Calculated properties

Q: What does r²SCAN give for an O atom (bonded to 2 Ga; 3.14 Å from the defect) at interstitial H (charge -1; as a hydroxyl; nearest metals Ga at 2.4 Å, In at 2.7 Å, Ga at 2.8 Å, Ga at 3.1 Å and Ga at 3.2 Å) in non-crystalline In-Ga oxide of metal composition In:Ga = 1:2 (remark: not checked against measurements; a learned potential made the glass; metals trap two of the electrons, and in HSE06 such forms are almost never as stable as charge +1; includes a lasting rearrangement of the glass; without the cell's charged background, about 0.2 eV higher per unit of positive charge; with the core hole its sign may differ)?
A: The initial-state O 1s core-level binding energy shift relative to the O average in the defect-free film is -0.94 eV and the change in the atom's initial-state O 1s binding energy on introducing the defect is -0.12 eV.

Q: What does rev-vdW-DF2 give for the reaction TaF5* + Si* → TaF4* + SiF* on Si-terminated TaSi2(10-12) precovered with 11.8 Si per nm² (1.53 nm² cell) (remark: this method missed its lab check on clean surfaces' barriers; the surface itself rearranges; the barrier may be too low, as DFT didn't follow the whole path; DFT didn't follow the whole path)?
A: The activation barrier with respect to the separately adsorbed reactants is 0.93 eV.

Task: estimate the RPBE on r2SCAN geometries result for vacancy-mediated migration of beryllium in Ta₂N (tantalum heminitride) (space group P3̄1m) (occupying the Ta lattice site, associated with a missing Ta atom) (remark: the same calculation in r2SCAN missed its lab check).
Answer: activation energy of diffusion at a fixed vacancy concentration 2.63 eV

Task: estimate the RPBE on r2SCAN+rVV10 geometries result for one Pb atom on free-standing monolayer 1T-HfS2 with one S vacancy in the upper face (remark: not checked against measurements).
Answer: activation energy for passing through the sheet from above, starting from the landing site 4.72 eV and activation energy for passing through the sheet from below, starting from the landing site 3.52 eV

Task: estimate the rev-vdW-DF2 result for the band of the bend of OH bonded to Ga and In (the 2nd highest in wavenumber of 4 such; one mode per cell) at the reacting site after the step O-H* + O-WF5* → (O)2WF4* + HF (earlier: WF6 binds at O-H and loses F as HF) on amorphous InGaZnO₄ surface with 6.9 OH groups per nm² (1.2 nm² supercell) (remark: not checked against measurements; one small patch, and a learned potential made the glass; the product may have lower forms).
Answer: infrared intensity per cell for polarization perpendicular to the surface 2.1 km/mol

Q: What does HSE06 on r2SCAN geometries give for an O atom (bonded to 2 In and 2 Zn at 1.92 to 2.27 Å) (the higher in coupling of 2 such) in non-crystalline In-Zn oxide of metal composition In:Zn = 1:1 (sample 7, generated by quenching, no defect introduced) (remark: such values missed their lab check; a learned potential made the glass)?
A: The C_Q(¹⁷O) is 2.16 MHz.

Q: What does r²SCAN give for an O atom (bonded to 2 In and 2 Zn; 3.11 Å from the defect) at an O vacancy (charge +2; the missing O was bonded to 2 In and 1 Zn; nearest metals In at 2.1 Å, Zn at 2.2 Å, In at 2.3 Å, Zn at 2.6 Å and Zn at 3.2 Å) in non-crystalline In-Zn oxide of metal composition In:Zn = 1:2 (remark: such values missed their lab check; a learned potential made the glass)?
A: The C_Q(¹⁷O) is -3.16 MHz and the quadrupolar asymmetry is 0.81.

Task: estimate the HSE06 result for an adatom of H on free-standing monolayer 2H-MoS2 (remark: a charge is only barely stable; such values missed their lab check).
Answer: (-/0) thermodynamic transition level above the valence band edge 2.13 eV, (-/0) thermodynamic transition level below the conduction band edge 0.09 eV and ε(0/-1) − E_vac -4.25 eV

Task: estimate the LAK on r2SCAN geometries result for a Ga atom (bonded to 4 O; 2.39 Å from the defect) at interstitial H (charge -1; as a hydroxyl; nearest metals Ga at 2.4 Å, Ga at 2.4 Å, Ga at 2.6 Å, Ga at 2.6 Å and Ga at 2.6 Å) in a-Ga₂O₃ (remark: such values missed their lab check; a learned potential made the glass; metals trap two of the electrons; includes a lasting rearrangement of the glass).
Answer: ⁷¹Ga QCC (C_Q) -23.7 MHz

Task: estimate the BEEF-vdW + harmonic transition-state theory on rescaled rev-vdW-DF2 geometries and vibrations result for fluorine ingress at the Si/Ti-terminated (210) face of TiSi (axes b < c < a, 1.0 F atoms/nm², from its most stable site on the surface to that up to 2.15 Å deep) (remark: not checked against measurements).
Answer: base-10 logarithm of the rate constant in s⁻¹ at 200 °C -23.5, base-10 logarithm of the rate constant in s⁻¹ at 300 °C -17.3 and base-10 logarithm of the rate constant in s⁻¹ at 400 °C -12.9

Task: estimate the LC-ωPBE-D3(BJ)/SMD//B3LYP-D4 result for the aqueous cleavage of the Si-N bond of Si(NH2)2(OH)-NHSiH3 (a cluster model of silicon nitride) by acid hydrolysis with H3O⁺ (1 further explicit water, etchant at 1 mol/L, associative path) (remark: this method missed its lab check; the change with temperature is unreliable; probably overstates the barrier, as another protonated group would leave first; with so few waters the barrier may be far off; ωB97M-V's Si-N barriers are far below those from measured etch rates).
Answer: log10(k_Eyring/s⁻¹) per bond at 80 °C with 1 mol/L etchant -1.2 and log10(k_Eyring/s⁻¹) per bond at 160 °C with 1 mol/L etchant 1.1

Task: estimate the r2SCAN+rVV10 result for SiH(NMe2)3 adsorbed on a free monolayer of WS2 (coverage 0.72 per nm², intact).
Answer: closest nonbonded contact between adsorbate H and surface S 2.84 Å

Q: What does rev-vdW-DF2 give for SiH(CH₃)₃* → Si(CH₃)₃* + H* on Mo(110) precovered with 7.1 CH₃/nm² (1.12 nm² surface supercell)?
A: The length of the breaking Si-H bond in the transition state is 1.70 Å, the transition-state imaginary-mode wavenumber with immobile slab atoms, sign dropped is 172 cm⁻¹, the transition-state net Bader charge of the adsorbate is -0.22 e and the change in forward activation energy on including zero-point energy is -0.04 eV.

Task: estimate the HSE06 on r2SCAN geometries result for an O atom (bonded to 4 Zn at 1.91 to 2.04 Å) in non-crystalline Ga-Zn oxide of metal composition Ga:Zn = 1:5 (sample 4, generated by quenching, no defect introduced) (remark: such values missed their lab check; a learned potential made the glass).
Answer: C_Q(¹⁷O) -2.89 MHz

Q: What does r2SCAN+rVV10 give for the etch step (*Si)(*SiH)2Si• + SF4(g) → (*Si)(*SiH)2SiF + SF3(g) (the dangling bond taking F from SF4) on Si(110):H (1 H per top Si) (1.25 nm² supercell) (remark: a structure isn't fully relaxed)?
A: The outward dipole difference per cell, μ_final − μ_initial, between the surfaces after and before the step, with any gaseous product desorbed is -0.09 e Å.

Q: What does DD-PBE0 on HSE06 geometries give for Tc on Ga's site in wurtzite GaN (space group P63mc) (charge +1, spin 1/2, about Cs symmetry, nucleus: Ga with 4 N at 1.93 to 1.99 Å, 3.21 Å from the atom with the most spin, mean of 2 alike)?
A: The ⁶⁹Ga nuclear quadrupole coupling eQV_zz/h is 15.9 MHz and the Voronoi atomic spin population ρ is 0.011 electrons.

Task: estimate the r²SCAN result for F on O's site next to interstitial H in cubic Sc2O3 (space group Ia-3) (charge -1, C1 symmetry, local vibrational mode: the 3rd highest of 3).
Answer: fraction of the mode's kinetic energy localized on the defect's H atom 0.87, mode kinetic energy fraction on O at 2.31 Å from the defect's H 0.02, mode kinetic energy fraction on O at 2.45 Å from the defect's H 0.02 and angle between ⟨111⟩ and the displacement of the defect H atom 7 °

Task: estimate the r2SCAN+rVV10 result for the band of the Hf-N stretch of N bonded to two C and Hf (mixed with the skeletal bend at N bonded to two C and Hf; the lower in wavenumber of 2 such; one mode per cell) at the reacting site after the step Al-O-H* + Hf(NMe2)4 → Al-O-Hf(NMe2)3* + HNMe2 (earlier: AlMe3 monomer binds at O-H and loses Me as CH4, then H2O replaces the grafted group's Me with OH, releasing CH4 (twice)) on α-cristobalite SiO₂(101) surface with 4.9 single silanol groups per nm² (1.6 nm² supercell) (remark: such values missed their lab check in r2SCAN+rVV10; the product may have lower forms).
Answer: harmonic wavenumber 496 cm⁻¹ and ν̃_harm with H replaced by ²H 439 cm⁻¹

Task: estimate the r²SCAN result for Mg at the Σ3 (111)[1-10] symmetric tilt grain boundary (coherent twin) in fcc Al (substituting for Al, 1.21 solute atoms per nm²) (remark: the solute's site lies off the boundary plane).
Answer: minimum Mg-Al internuclear distance 2.85 Å and increase in normal expansion over the pure, solute-free grain boundary 0.04 Å

Task: estimate the r²SCAN result for C on Si's site at the Si core of the Frank partial of vacancy type in SiC (space group P63mc) (4H polytype, Burgers vector 1/4[0001], line along ⟨11-20⟩, fault plane (0001), lowest core structure found, one defect per 12.3 Å of line) (remark: this method missed its lab check in Si).
Answer: dislocation binding energy of the defect with charge 0, positive if attractive 1.75 eV

Task: estimate the DD-r2SCAN result for Pt_Ga in GaP (gallium monophosphide) (total spin moment of 0 μB in the -1 charge state and 1 μB in the -2 charge state) (remark: the spin is unsure; a lower electronic state was found; such values missed their lab check).
Answer: vertical PL energy, conduction band electron captured by the defect at q = -1 0.66 eV, vertical absorption energy for exciting an electron from the defect at charge -2 to the conduction band 1.16 eV, classical (Franck-Condon) emission energy for radiative hole capture at charge -2 1.20 eV and vertical photoionization energy for hole emission from charge state -1 1.70 eV

Q: What does ωB97M-V/C-PCM//B3LYP-D4 give for aqueous-phase scission of the tin–oxygen bond in Sn(OH)F₂-OSn(OH)₃ (a molecular model for SnO₂) by the OH⁻ ion (3 more waters included explicitly, 1 mol dm⁻³ etchant, proceeds by hydrolysis) (remark: this method missed its lab check; the change with temperature is unreliable; the metal has fewer neighbors than in many solids, so may react far more easily than its film; the metal may hold too few waters; ωB97M-V's barriers on metals are below measured ones; forms with a further bridge, which can be much lower, were left out)?
A: The log10(k_Eyring/s⁻¹) per bond at 80 °C with 1 mol/L etchant is 4.6.

Task: estimate the HSE06 result for the Va_O–Sc_Hf pair in HfO₂ (hafnium(IV) oxide) (space group Pca2₁) (charge +2, spin 1/2, on the O site with 3 Hf at a mean 2.10 Å, about C1 symmetry, nucleus: O with 4 Hf at 2.14 to 2.21 Å, 2.69 Å from the atom with the most spin) (remark: the electron may be partly the host's own).
Answer: isotropic hyperfine parameter a for ¹⁷O -2.75 MHz, uniaxial hyperfine constant b of the oxygen-17 nucleus (A∥ = a + 2b) -4.06 MHz, ¹⁷O nuclear quadrupole coupling e²Qq/h -1.78 MHz, η_EFG 0.34, Voronoi atomic spin population ρ 0.020 electrons and s-orbital spin population in the atom's PAW sphere 0.001 electrons

Task: estimate the PBEsol result for the band of the antisymmetric Si-C stretch of CH3 bonded to Si (mixed with the rock of CH3 bonded to Si; the lower in wavenumber of 2 such; one mode per cell) at the reacting site after the step SiMe2(NMe2)2 → SiMe2(NMe2)* + NMe2* on adsorbate-free (0001) surface of the α polymorph of Al₂O₃ (1.4 nm² supercell) (remark: not checked against measurements; other bonds also changed, which the equation doesn't show; the product may have lower forms; rough, from few k-points).
Answer: integrated IR absorption intensity per cell, summed over both in-plane polarisations 4.8 km/mol

Task: estimate the RPBE//r2SCAN+rVV10 result for the reaction NH2(surface) + 1/2 Br2(g) → Br(surface) + 1/2 N2(g) + H2(g) on β-Si₃N₄(101̄0) carrying NH₂ at 4.5 per nm² and NH at 4.5 per nm², with 0.8 NH₂ per nm² converted to Br (surface unit cell of 1.32 nm²) (remark: not checked against measurements).
Answer: mean energy change of the reaction on going from zero to this coverage 0.13 eV

Task: estimate the r2SCAN molecular dynamics result for the recoil ejection of WH from the surface of clean W(110) surface after addition of 10.6 H/nm² (WH kicked as a unit along the outward surface normal, shared ligands included, bound by 10 W-W, 2 W-H and 2 H-W bonds, W 1.06 Å below the topmost atom, 0.85 nm² supercell, T = 0 K) (remark: this method missed its lab check on differences between elements' cohesive energies; it probably has to squeeze past another atom).
Answer: threshold recoil energy (at which the W leaves as W) 11.2 eV

Task: estimate the r2SCAN+rVV10 result for a gain peak (mostly the C-H stretch of CH2 bonded to C and N) in the infrared difference spectrum (after less before, reacting groups only, field normal to the surface, 20 cm-1 line width) of the step Si-H* + Hf(NEtMe)4 → Si-Hf(NEtMe)3* + HNEtMe on Si₀.₅Ge₀.₅(100)-(2×1):H (one H bonded to each dimer atom) (1.2 nm² supercell) (remark: one random arrangement of the alloy; the product may have lower forms).
Answer: harmonic wavenumber 2945 cm⁻¹

Task: estimate the r²SCAN result for the Mg_Zr–C_O pair in monoclinic zirconium(IV) oxide (space group P2₁/c) (net charge -2, at the O lattice position having 3 Zr atoms 2.05 to 2.16 Å away) (remark: such values missed their lab check, which had only other elements).
Answer: defect-induced change in the 3d binding energy of one zirconium atom 2.2 Å from the center of the defect (initial-state model, relative to the perfect crystal) -0.71 eV, defect-induced change in the 3d binding energy of one zirconium atom 2.3 Å from the center of the defect (initial-state model, relative to the perfect crystal) -0.97 eV and defect-induced change in the 3d binding energy of one zirconium atom 3.7 Å from the center of the defect (initial-state model, relative to the perfect crystal) -0.62 eV

Q: What does PBEsol give for Zn_5 cluster on TiN(111) with NH at 100% of the next-layer N sites (no chemical reaction with the support) (remark: the same calculation in r2SCAN+rVV10 missed its lab check; an idealized termination)?
A: The energy change on going from the flat-lying to the heaped or upright form is -1.00 eV.

Task: estimate the PBEsol on r2SCAN geometries result for Cd_Mo in Mo₂C (molybdenum hemicarbide) (space group Pbcn) (chemical-potential range limited by precipitation of the pure elements or by vacancies forming spontaneously, without other compounds as competing phases) (remark: not checked against measurements).
Answer: heat of solution of bulk cadmium at the Mo-rich limit 2.89 eV and heat of solution of bulk cadmium at the C-rich limit 2.59 eV

Task: estimate the rev-vdW-DF2 result for an ordered monolayer of the amine C12H27N (R-NH2 → RNH2*, R = dodecyl) on bare θ-TaN(0001), ending in Ta (3.84 molecules per nm², 2 per cell) (remark: this kind of calculation missed its lab check).
Answer: monolayer height, measured from the uncoated surface's highest atom to the molecules' highest atom with H omitted 12.3 Å

Task: estimate the PBEsol result for wurtzite AlN with Li on 8.33% of the cation sites and Si on 16.7% of the cation sites (stress-free, one quasi-random Al36Si8Li4N48 cell, lowest unconstrained path found for polarization reversal in 48 formula units) (remark: not checked against measurements).
Answer: ferroelectric switching barrier 89.0 meV per formula unit